Calculated properties

Formula & Case & Theory & Remark & log10(R_Mo(110)/R_SiO$_{2}$) for uptake at 150 °C \\
\hline
bare molybdenum(110) versus amorphous SiO$_{2}$, OH coverage 4.1 nm⁻² & initial uptake of tricarbonyl(trimethylenemethane)ruthenium after the inhibitor aniline (100 Pa; a layer with a one-molecule gap in each cell wherever it stays), precursor at 10 Pa & transition-state theory on r2SCAN+rVV10 (no better than guessing on published processes) & this method missed its lab check on sticking probabilities; first steps on ideal surfaces, not a film's selectivity; one patch of a glass that a learned potential made; the reference surface relaxed to a lower form; the slab has a lower form; this approach missed its lab check on selectivity; uptake on Mo(110) may be too high & 7.6 \\